DFT-r2SCAN gives Al3 Si1 Y3 in Imm2, no. 44 a ρλ product along the least favorable axis of 68.6 ×10⁻¹⁶ Ω m².

DFT-r2SCAN gives Ba4 Pd2 Zn3 in C2/m, no. 12 a ρλ product along the least favorable axis of 59.1 ×10⁻¹⁶ Ω m².